DFT results

Q: What does r²SCAN give for a substitutional Ir impurity at the Ti site in rhombohedral barium metatitanate?
A: The iridium Bader net charge at a total defect charge of -1 is 1.51 e.

Task: estimate the r²SCAN result for a substitutional Ir impurity at the Cu site in cuprite red copper oxide.
Answer: iridium Bader net charge at a total defect charge of +2 0.35 e, iridium Bader net charge at a total defect charge of 0 0.10 e and iridium Bader net charge at a total defect charge of -1 -0.14 e

Task: estimate the r²SCAN result for a substitutional Ir impurity at the Zn site in sphalerite (zinc monosulfide) (remark: this charge state isn't settled).
Answer: iridium Bader net charge at a total defect charge of +1 0.55 e